I4/mmm Bi2O2Se(103) on C2/c SnNb2O6(11-1) / r2SCAN+rVV10 with HSE06 band edges / valence band offset (Bi2O2Se relative to SnNb2O6): -0.261 eV / conduction band offset (Bi2O2Se relative to SnNb2O6): -1.79 eV
Pm-3m ScPt3(100) on Fd-3m CoCr2O4(100) / r2SCAN+rVV10 / shortest distance across the interface: 1.94 Å / interfacial dipole: -0.887 eV